GGA-PBEsol run on tetragonal ordered Hf0.5Ti0.5O2 in I-4m2, #119, [001] axis strained uniaxially by -1% finished: average volume per atom = 12.5 Å3/atom